First-principles data

Li3AgBr4 (No. 221) / PET-OMAD-S (machine-learned potential) / bulk modulus 36 GPa
SnPbTe2 (No. 123) / DFT-PBE (remark: doubtful: the gap is so narrow that the bands may be crossed or inverted) / calculated band gap 0.13 eV